Simulation summary

* amorphous SiO₂ surface bearing 4.1 OH groups per nm², reaction Ru(tmm)(CO)3 → Ru(tmm)(CO)2* + CO (Ru(tmm)(CO)3 = tricarbonyl(trimethylenemethane)ruthenium) at a full inhibitor layer of 2,2,6,6-tetramethyl-3,5-heptanedione (enol) (bound by Hthd + OH* → C11H19O2* + H2O; 1.4 per nm²), 1.45 nm² surface unit cell: ωB97M-V//r²SCAN+rVV10 (remark: not checked against measurements; an unconfirmed saddle; one patch of a glass that a learned potential made; the reference layer relaxed to a lower form; the slab has a lower form) transition-state energy relative to the separated reactants 1.29 eV, E_a from the adsorbed state 1.89 eV, change in transition-state energy due to the inhibitor (inhibited − uninhibited, most favorable site on each) 0.45 eV
* clean tungsten (110) surface, reaction [C5H4N]* + HfCp2Me2 → Me* + [C5H4N]Hf(C5H5)2Me* (HfCp2Me2 = bis(cyclopentadienyl)dimethylhafnium) at a full inhibitor layer of pyridine (bound by pyridine → C5H4N* + ½ H2; 4.7 per nm²), 1.48 nm² surface unit cell: rev-vdW-DF2//r²SCAN+rVV10 (remark: not checked against measurements; a higher saddle may lie on the way; from a constrained structure, not a true saddle) transition-state energy relative to the separated reactants 2.06 eV, E_a from the adsorbed state 2.64 eV
* bare Mo(110), reaction Mo(PhEt)2 → C16H19Mo* + H* (by C-H scission; Mo(PhEt)2 = bis(ethylbenzene)molybdenum) at a full inhibitor layer of 3-hexyne (bound by hexyne → C6H9* + ½ H2; 3.3 per nm²), less one molecule per cell,, 1.54 nm² cell: r²SCAN+rVV10 (remark: not checked against measurements; a structure isn't fully relaxed) transition-state energy relative to the separated reactants -0.03 eV, change in transition-state energy due to the inhibitor (inhibited − uninhibited, most favorable site on each) 3.49 eV, reaction energy to the adsorbed products, relative to the separated reactants -1.31 eV
* amorphous HfO₂ surface bearing 6.7 OH groups per nm², reaction O-H* + Ru(EtCp)2 → O-Ru(EtCp)* + EtCpH (Ru(EtCp)2 = bis(ethylcyclopentadienyl)ruthenium) at a full inhibitor layer of acetylacetone (enol) (bound by Hacac + OH* → C5H7O2* + H2O; 3.3 per nm²), 1.19 nm² surface unit cell: rev-vdW-DF2//r²SCAN+rVV10 (remark: not checked against measurements; a higher saddle may lie on the way; a surface atom is drawn up, over an unknown barrier; an unconfirmed saddle; one patch of a glass that a learned potential made) transition-state energy relative to the separated reactants 3.46 eV, change in transition-state energy due to the inhibitor (inhibited − uninhibited, most favorable site on each) 2.64 eV
* a-WO₃ with 4.1 OH/nm² (W native oxide model), reaction O-[C3H9Si]* + Ru(EtCp)2 → O-Ru(EtCp)* + [C3H9Si]EtCp (Ru(EtCp)2 = bis(ethylcyclopentadienyl)ruthenium) at a full inhibitor layer of (dimethylamino)trimethylsilane (bound by SiMe3(NMe2) + H* → SiC3H9* + C2H7N; 2.7 per nm²), less one molecule per cell,, 1.46 nm² surface unit cell: optB88-vdW//r²SCAN+rVV10 (remark: not checked against measurements; from a constrained structure, not a true saddle; one patch of a glass that a learned potential made) transition-state energy relative to the separated reactants 4.53 eV, E_a from the adsorbed state 5.71 eV
* amorphous Al₂O₃ surface bearing 7.2 OH groups per nm², reaction Mo(CO)6 → Mo(CO)5* + CO at a full inhibitor layer of butyl(dimethylamino)dimethylsilane (bound by SiMe2(nBu)(NMe2) + H* → SiC6H15* + C2H7N; 2.7 per nm²), less one molecule per cell,, 1.11 nm² surface unit cell: r²SCAN+rVV10 (remark: not checked against measurements; one patch of a glass that a learned potential made; the reference layer relaxed to a lower form; the slab has a lower form) transition-state energy relative to the separated reactants 1.05 eV, E_a from the adsorbed state 1.52 eV, reaction energy to the adsorbed products, relative to the separated reactants 0.22 eV, overall reaction energy, separated reactants to separated products 0.38 eV
* clean copper (111) surface, reaction Ru(dmbd)(CO)3 → Ru(dmbd)(CO)2* + CO* (Ru(dmbd)(CO)3 = tricarbonyl(2,3-dimethylbutadiene)ruthenium) at a full inhibitor layer of pyridine (bound by pyridine → C5H4N* + ½ H2; 4.7 per nm²), less one molecule per cell,, 1.48 nm² surface unit cell: rev-vdW-DF2//r²SCAN+rVV10 (remark: not checked against measurements; an unconfirmed saddle) transition-state energy relative to the separated reactants 1.36 eV, E_a from the adsorbed state 2.13 eV
* clean TiN(100) surface, reaction [C5H4N]* + Ru(tmm)(CO)3 → [C5H4N]Ru(tmm)(CO)2* + CO (Ru(tmm)(CO)3 = tricarbonyl(trimethylenemethane)ruthenium) at a full inhibitor layer of pyridine (bound by pyridine → C5H4N* + ½ H2; 4.5 per nm²), less one molecule per cell,, 1.78 nm² surface unit cell: r²SCAN+rVV10 (remark: not checked against measurements; from a constrained structure, not a true saddle) transition-state energy relative to the separated reactants 4.25 eV, E_a from the adsorbed state 4.73 eV
* clean ruthenium (0001) surface, reaction [C4H9S]* + HfCp(NMe2)3 → NMe2* + [C4H9S]Hf(C5H5)(NMe2)2 (HfCp(NMe2)3 = (cyclopentadienyl)tris(dimethylamido)hafnium) at a full inhibitor layer of butanethiol (bound by BuSH → C4H9S* + ½ H2; 5.7 per nm²), less one molecule per cell,, 1.57 nm² surface unit cell: optB88-vdW//r²SCAN+rVV10 (remark: not checked against measurements; from a constrained structure, not a true saddle) transition-state energy relative to the separated reactants 4.16 eV, E_a from the adsorbed state 5.08 eV
* Cu2O(100) with 5.6 bridging OH per nm² (a model of copper's native oxide), reaction Ru(EtCp)2 → C14H17Ru* + H* (by C-H scission, and then H2O leaves to the gas; Ru(EtCp)2 = bis(ethylcyclopentadienyl)ruthenium) at a full inhibitor layer of acetylacetone (enol) (bound by Hacac + OH* → C5H7O2* + H2O; 2.8 per nm²), 1.43 nm² cell: HSE06-D3(BJ)//r²SCAN+rVV10 (remark: not checked against measurements) transition-state energy relative to the separated reactants 2.22 eV, E_a from the adsorbed state 2.91 eV, change in transition-state energy due to the inhibitor (inhibited − uninhibited, most favorable site on each) 1.78 eV, reaction energy to the adsorbed products, relative to the separated reactants 1.70 eV, overall reaction energy, separated reactants to separated products 3.35 eV
* GeO₂ glass, reaction Ge-O + H2 → Ge-H + H-O of one molecule with one Ge-O bond, search over bonds of this kind, lowest result: r²SCAN on r²SCAN+rVV10 geometries (remark: barely checked against measurements; a learned potential made the glass; probably about 0.2 eV too low, to judge by coupled cluster on molecules; reducing the cations instead may be far more favourable) barrier height ΔE‡ relative to the infinitely separated molecule and glass 1.41 eV
* β-Si₃N₄(0001) with F and NH coverages of 6.0 and 6.0 nm⁻², etch step (*N)2SiF2 + HF(g) → (*N)SiF3 + *NH (HF breaking the Si-N back bond; once the site has reacted with 1 HF; the site also has a dative bond to *NH2), 1.50 nm² supercell: r²SCAN+rVV10 (remark: this method missed its lab check on barriers) transition-state energy relative to the separated reactants 0.51 eV
* organosilica glass (SiCOH) with Si:CH3 = 3:1 (model composition Si₃₀C₁₀O₅₅H₃₀), reaction Si-CH3 + NH3 → Si-NH2 + CH4 of one molecule with one Si-CH3 bond, at one 1.83 Å Si–C linkage selected for a low-energy saddle point, target Si bonded to 3 O and 1 C, leaving C to 3 H and 1 Si, with Si–C–X angles of 110°, 111° and 112°: r²SCAN on r²SCAN+rVV10 geometries (remark: barely checked against measurements; the glass is a bond-switching model; probably about 0.2 eV too low, to judge by coupled cluster on molecules) barrier height ΔE‡ relative to the infinitely separated molecule and glass 2.12 eV, activation energy E_a from the lowest-energy pre-reaction state at the bond 1.83 eV
* Si₂₇C₁₈O₄₅H₅₄ model of porous organosilicate glass (SiCOH) with two methyls for every three silicon atoms, reaction Si-O + HBr → Si-Br + H-O of one molecule with one Si-O bond, one typical bond, r = 1.62 Å, θ(Si–O–Si) = 141°, nearest neighbors of attacked Si: 3 O and 1 C, of leaving O: 2 Si: r²SCAN+rVV10 (remark: barely checked against measurements; the glass is a bond-switching model; probably about 0.2 eV too low, to judge by coupled cluster on molecules) barrier height ΔE‡ relative to the infinitely separated molecule and glass 1.09 eV, activation energy E_a from the lowest-energy pre-reaction state at the bond 1.43 eV
* amorphous Ta₂O₅ surface bearing 4.7 OH groups per nm², reaction [C2H5O]* + HfCl4 → Cl* + [C2H5O]HfCl3 at a full inhibitor layer of ethanol (bound by EtOH + OH* → C2H5O* + H2O; 4.7 per nm²), 1.27 nm² surface unit cell: rev-vdW-DF2//r²SCAN+rVV10 (remark: not checked against measurements; from a constrained structure, not a true saddle; one patch of a glass that a learned potential made; the products lie above the transition state; the slab has a lower form; the top may be a constrained point on the way into the layer) transition-state energy relative to the separated reactants -0.16 eV
* OH/H-terminated Si(100)-(2×1) (one of each per dimer, all OH on the same side of the dimer row), reaction O-H* + Ru(EtCp)2 → O-Ru(EtCp)* + EtCpH (Ru(EtCp)2 = bis(ethylcyclopentadienyl)ruthenium) at a full inhibitor layer of (dimethylamino)trimethylsilane (bound by SiMe3(NMe2) + H* → SiC3H9* + C2H7N; 3.4 per nm²), less one molecule per cell,, 1.18 nm² surface unit cell: HSE06-D3(BJ)//r²SCAN+rVV10 (remark: not checked against measurements; a higher saddle may lie on the way; a spectator ligand has slipped on or left its metal; an unconfirmed saddle) transition-state energy relative to the separated reactants 3.17 eV, E_a from the adsorbed state 4.17 eV
* hydroxylated m-ZrO₂(1̄11) surface (4.5 bridging OH/nm²), reaction O-H* + HfCl4 → O-HfCl3* + HCl at a full inhibitor layer of aniline (bound by aniline + OH* → C6H6N* + H2O; 2.3 per nm²), 1.33 nm² surface unit cell: optB88-vdW//r²SCAN+rVV10 (remark: not checked against measurements; an unconfirmed saddle) transition-state energy relative to the separated reactants -1.64 eV, change in transition-state energy due to the inhibitor (inhibited − uninhibited, most favorable site on each) 0.47 eV
* disordered RuO2 layer on Ru(0001), with 3.8 OH per nm² (a model of ruthenium's native oxide), reaction Ru(tmm)(CO)3 → Ru(tmm)(CO)2* + CO (Ru(tmm)(CO)3 = tricarbonyl(trimethylenemethane)ruthenium) at a full inhibitor layer of butanethiol (bound by BuSH + OH* → C4H9S* + H2O; 3.8 per nm²), 1.57 nm² cell: optB88-vdW//r²SCAN+rVV10 (remark: not checked against measurements; a higher saddle may lie on the way; from a constrained structure, not a true saddle; its electronic state is in doubt; one patch of a glass that a learned potential made; other bonds change too; the true top may be higher) transition-state energy relative to the separated reactants 2.38 eV, E_a from the adsorbed state 3.17 eV, change in transition-state energy due to the inhibitor (inhibited − uninhibited, most favorable site on each) 2.09 eV
* amorphous TiO₂ surface bearing 4.1 OH groups per nm², reaction O-[C4H12NSi]* + MoO2Cl2 → O-MoOCl2(O[C4H12NSi])* at a full inhibitor layer of bis(dimethylamino)dimethylsilane (bound by SiMe2(NMe2)2 + H* → SiC4H12N* + C2H7N; 2.0 per nm²), 1.46 nm² surface unit cell: HSE06-D3(BJ)//r²SCAN+rVV10 (remark: not checked against measurements; one patch of a glass that a learned potential made) transition-state energy relative to the separated reactants -0.34 eV, E_a from the adsorbed state 0.94 eV, reaction energy to the adsorbed products, relative to the separated reactants -1.19 eV
* a-SiCN:H with 39 at.% H (modeled as Si₃₆N₂₂C₂₈H₅₄), reaction Si-N + CH3OH → Si-OCH3 + H-N of one molecule with one Si-N bond, one site chosen for a low TS, d(Si–N) = 1.77 Å, neighbors: 2 N + 2 C (attacked Si), 1 H + 2 Si (leaving N), angles to the bond at N = 116°, 118°: r²SCAN+rVV10 (remark: barely checked against measurements; the glass is a bond-switching model; probably about 0.2 eV too low, to judge by coupled cluster on molecules; the attacked bond doesn't fully break) barrier height ΔE‡ relative to the infinitely separated molecule and glass 0.34 eV, activation energy E_a from the lowest-energy pre-reaction state at the bond 0.92 eV
* HfSiO₄ glass, reaction Si-O + H2 → Si-H + H-O of one molecule with one Si-O bond, attack at the Si of one SiO4 unit, 1.6 Å bond picked for low final-state energy, leaving O shared by 2 Si with a bridging angle of 130°: PBE0-D3(BJ) on r²SCAN+rVV10 geometries (remark: barely checked against measurements; a learned potential made the glass; probably about 0.2 eV too low, to judge by coupled cluster on molecules; the search is unsure in glasses with a metal; the attacked bond doesn't fully break) barrier height ΔE‡ relative to the infinitely separated molecule and glass 1.55 eV, activation energy E_a from the lowest-energy pre-reaction state at the bond 1.63 eV
* AlN(0001), with NH2 on three in four of the top Al atoms and NH3 on the rest, reaction MoO2Br2 → MoO2Br2* (in which the surface's N-H bond parts), 1.00 nm² cell: r²SCAN+rVV10 (remark: this method missed its lab check on barriers; the polar slab has an unscreened field) transition-state energy relative to the separated reactants -0.03 eV
* organosilicate glass (SiCOH) with CH3/Si = 1 (Si₂₂C₂₂O₃₃H₆₆ model), reaction Si-O + NH3 → Si-NH2 + H-O of one molecule with one Si-O bond, search over bonds of this kind, lowest result: PBE0-D3(BJ) on r²SCAN+rVV10 geometries (remark: barely checked against measurements; the glass is a bond-switching model; probably about 0.2 eV too low, to judge by coupled cluster on molecules) barrier height ΔE‡ relative to the infinitely separated molecule and glass 0.95 eV
* hydrogenated amorphous carbon (a-C:H) with 36% H (modelled as C96H54), reaction C=C + HF → C(F)-CH of one molecule with one C=C bond, at one 1.35 Å bond picked as typical, with the attacked C bonded to 3 C, and the double bond's other C to 1 H and 2 C at angles of 120° and 124° to the bond: r²SCAN+rVV10 (remark: barely checked against measurements; the glass is a bond-switching model; probably about 0.2 eV too low, to judge by coupled cluster on molecules) barrier height ΔE‡ relative to the infinitely separated molecule and glass 1.69 eV, activation energy E_a from the lowest-energy pre-reaction state at the bond 2.11 eV